{"formula": "substitutional Zr on the S site in freestanding 2H-WS2 monolayer", "xc": "rev-vdW-DF2", "favoured charge state q for E_F in the middle of the gap [e]": 0.00}